Simulation summary

With EAM (force field), we obtain for the (111) surface plane of palladium (15.9-Å-thick slab) a surface energy γ of 1.2 J/m^2. When Pd (fcc, Fm-3m) is measured, the mean surface energy is 2.1 J/m². Calculations on the (001) surface of BaSi [Cmcm] (16.4 Å film) with PET-OMat-S (machine-learned potential) yield a surface energy γ of 0.5 J/m^2. With SevenNet-0 (machine-learned potential), we obtain for the (100) surface plane of Ag1 Au1 Cu2 Sn2 [I4mm, #107] (6.3-Å-thick slab) a surface energy γ of 0.6 J/m^2. With r²SCAN, we obtain for the (110) surface plane of niobium phosphide [I4₁md, #109] (3.5-Å-thick slab) a surface energy γ of 2.2 J/m^2. Calculations on the (100) surface plane of Nb1 W2 [I4/mmm, #139] (4.8-Å-thick slab) with GGA-PBE yield a surface energy γ of 3.6 J/m^2. Calculations on the (0001) surface of alpha-quartz GeO2 [P3121] (9.6 Å film) with PW91 yield a surface energy γ of 0.7 J/m^2. With PET-OMAD-S (machine-learned potential), we obtain for the (112̄0) surface plane of δ-tungsten mononitride [P6̄m2, #187] (5.7-Å-thick slab) a surface energy γ of 1.8 J/m^2. Calculations on the (112̄0) surface plane of In2 N1 P1 [P3m1, #156] (3.8-Å-thick slab) with DFT-LDA (remark: doubtful: it includes the strain energy of another functional's geometry) yield a surface energy γ of 0.6 J/m^2.